* K3Zn2O4 [C2/c]: r2SCAN meta-GGA plasma frequency 0.95 eV, Fermi velocity v_F (rms) 0.97 ×10⁵ m/s, interconnect figure of merit ρλ 58.7 ×10⁻¹⁶ Ω m², minimum plasma frequency 0.68 eV, ω_p,max 1.24 eV, resistivity × MFP along the best axis 38.9 ×10⁻¹⁶ Ω m²
* Cs7Au4F [C2/m]: r2SCAN meta-GGA plasma frequency 1.32 eV, Fermi velocity v_F (rms) 2.44 ×10⁵ m/s, interconnect figure of merit ρλ 74.2 ×10⁻¹⁶ Ω m², minimum plasma frequency 1.19 eV, ω_p,max 1.46 eV, resistivity × MFP along the best axis 61.2 ×10⁻¹⁶ Ω m²